gaseous Mg(NEt2)(OH), name: (diethylamido)(hydroxo)magnesium | ωB97M-V without VV10//ωB97X-D3(BJ) | dipole moment 0.36 D
gaseous YCl2 | ωB97X-D3(BJ) | dipole moment 2.83 D
isolated system of one neutral neon atom and one neutral technetium atom, lowest-energy state found, μ > 0 for Tc(δ+) polarity | scalar-relativistic r2SCAN | dipole moment (0.5 Å apart) 0.04 D | dipole moment (0.6 Å apart) 0.15 D | dipole moment (0.7 Å apart) -0.46 D | dipole moment (0.8 Å apart) -1.27 D | dipole moment (0.9 Å apart) -2.36 D | dipole moment (1 Å apart) -3.01 D
gaseous HfCl4(C2H4) | PBE0-D3(BJ) | dipole moment 2.90 D | HOMO energy -8.71 eV | calculated HOMO-LUMO gap 6.54 eV | zero-point energy 152.6 kJ/mol | standard entropy at 298 K 462 J/(mol K) | harmonic wavenumber of the strongest infrared band 382 cm-1